Simulation summary

Compound & System & Theory & Remark & Result \\
\hline
bilayer of GaSe-type Ga2SSe (S-Ga-Ga-Se from the bottom) on PtSe2 in AbC AbbA stacking & site order bottom to top, uppercase = anion, coherently strained layers & rev-vdW-DF2 & not checked against measurements & electrostatic potential of the top vacuum region relative to the bottom one 394.3 mV; in-plane rigid-layer mode frequency 17.3 cm^-1; interlayer breathing mode of rigid layers 23.4 cm^-1 \\
parallel bilayer of GaSe-type AlSe on GaSe midway between AbbA BccB and AbbA CaaC stacking & site order bottom to top, uppercase = anion, coherently strained layers & HSE06-D3(BJ) on r2SCAN+rVV10 geometries & not checked against measurements & electrostatic potential of the top vacuum region relative to the bottom one 20.3 mV \\